V4Os2BeGa [Pm] was studied in DFT (r2SCAN), where its density equals 10.75 g/cm3, its E_hull (compound itself excluded from the hull) equals 45 meV per atom, its crystal binding energy relative to isolated atoms equals 5.53 eV/atom and its total DOS at the Fermi energy equals 0.49 per eV per atom.
tetragonal CsFeNbSe4 [I-4] was studied in DFT (r2SCAN), where its density equals 4.38 g/cm3 and its crystal binding energy relative to isolated atoms equals 4.08 eV/atom.
Within DFT (r2SCAN), cubic Co12Pt4C [Im-3m] is found to have a density of 12.64 g/cm3, a crystal binding energy relative to isolated atoms of 5.12 eV/atom and a total DOS at the Fermi energy of 0.871 per eV per atom.
Within r2SCAN+U+rVV10, MnPO4 [P21/c] is found to have a density of 3.75 g/cm3 and an E_hull (compound itself excluded from the hull) of -41 meV per atom. Measurements on MnPO4 (purpurite, Pnma) find a density of 3.4 g/cm³.